Computed values

compound & space group & case & theory & remark & result \\
\hline
chromium nitride (CrN) & No. 194 & - & DFT (PBEsol) & - & wavenumber of the lowest-lying optical phonon at the Brillouin zone centre (negative if imaginary) 200.1 1/cm \\
HfSTe & No. 156 & - & rVV10 & - & wavenumber of the lowest-lying optical phonon at the Brillouin zone centre (negative if imaginary) 83.50 1/cm \\
ordered Ge1.5Si1.5N4 & No. 174 & - & DFT (PBEsol) & - & wavenumber of the lowest-lying optical phonon at the Brillouin zone centre (negative if imaginary) 135.9 1/cm; one-third of the trace of the high-frequency dielectric tensor 4.725 \\
Sc5InN6 & No. 123 & - & vdW-DF-cx & - & wavenumber of the lowest-lying optical phonon at the Brillouin zone centre (negative if imaginary) -105.7 1/cm \\
InScO3 & No. 155 & - & SevenNet-l3i5 (machine-learned potential) & - & wavenumber of the lowest-lying optical phonon at the Brillouin zone centre (negative if imaginary) 148.7 1/cm \\
InAl2BP4 & No. 156 & +0.75% uniaxial strain along [0001] & GFN1-xTB (tight binding) & - & wavenumber of the lowest-lying optical phonon at the Brillouin zone centre (negative if imaginary) 43.24 1/cm \\
GaAl2P3 & No. 156 & - & DFT (PBEsol) & - & wavenumber of the lowest-lying optical phonon at the Brillouin zone centre (negative if imaginary) 79.93 1/cm \\
titanium dioxide (TiO2) & No. 20 & - & DFT (PBE) & - & wavenumber of the lowest-lying optical phonon at the Brillouin zone centre (negative if imaginary) 14.93 1/cm \\
AlW & No. 65 & - & DFT (PBEsol) & - & wavenumber of the lowest-lying optical phonon at the Brillouin zone centre (negative if imaginary) 35.74 1/cm \\
FePI & No. 31 & +2% uniaxial strain along [010] & MACE-MPA-0 (machine-learned potential) & doubtful: it relaxed to a cell whose proportions differ from the given one's by over 8% & wavenumber of the lowest-lying optical phonon at the Brillouin zone centre (negative if imaginary) 61.07 1/cm \\
rutile manganese(II) fluoride & - & - & DFT (PBEsol) & - & wavenumber of the lowest-lying optical phonon at the Brillouin zone centre (negative if imaginary) 48.43 1/cm \\
GdPtSb & No. 216 & - & r2SCAN meta-GGA & - & wavenumber of the lowest-lying optical phonon at the Brillouin zone centre (negative if imaginary) 115.6 1/cm \\